1. Pb2HfTiO6 (space group I4/m): PBE highest zone-centre vibration of the computed cell 774.5 cm⁻¹
2. MoW3S4O4 (space group Cm, no. 8): PET-MAD-S 1.6+D3(BJ) (machine-learned potential) highest zone-centre vibration of the computed cell 633.6 cm⁻¹, energy of mixing from W3MoS8 and W3MoO8 in the Imm2 structure 2.482 meV/atom
3. YScAl2N4 (space group I-4m2): MACE-MPA-0+D3(BJ) (machine-learned potential) highest zone-centre vibration of the computed cell 656.6 cm⁻¹
4. TaKO3 (space group Amm2, no. 38): PET-MAD-S 1.6 (machine-learned potential) highest zone-centre vibration of the computed cell 885.2 cm⁻¹